Simulation summary

Formula	Symmetry	Case	Method	Density of states within about 0.2 eV of the Fermi level [states/eV per atom]
TiIn	Pmma, orthorhombic	(100) slab, 9.7 Å thick film	DFT (LDA)	1.518
Nb2RuAl3	-	(10-10) film, about 13 Å thick (on the ordered crystal's own axes), with Ge for the outermost Al	DFT-r2SCAN	0.586
YCuZn	P-62m, hexagonal	-	r2SCAN+SOC	0.648
SrRuGe<sub>3</sub>	I4mm, tetragonal	(100) slab, 11.1 Å thick film	DFT-PBEsol	0.600